At the r2SCAN level, NbNiSi3 in Cmmm shows a formation energy of -0.28 eV atom⁻¹.